Simulation summary

Ni5Ta3O12 (Cc)
functional: r2SCAN+U
compression modulus: 186 GPa

tetragonal SrCaRu<sub>2</sub>Al<sub>2</sub>B (I4mm)
functional: r²SCAN
compression modulus: 62 GPa

monoclinic zirconium(IV) nitride (Zr<sub>3</sub>N<sub>4</sub>) (P2<sub>1</sub>/m)
functional: PBEsol
compression modulus: 226 GPa
measured: Zr3N4 (cubic (c-Zr3N4), I-43d): bulk modulus = 219 GPa

Sc7In3S12 (P-1)
functional: r2SCAN+rVV10
compression modulus: 45 GPa

rhombohedral K<sub>3</sub>Sc<sub>4</sub>Te<sub>8</sub> (R-3m)
functional: r2SCAN+rVV10
compression modulus: 30 GPa

GdYAl2O6 (Pmn21)
functional: r²SCAN
compression modulus: 207 GPa

monoclinic KSc<sub>3</sub>S<sub>5</sub> (C2/m)
functional: r2SCAN+rVV10
compression modulus: 49 GPa

Ba4SrNiBi2 (Pbam)
functional: PBEsol
compression modulus: 26 GPa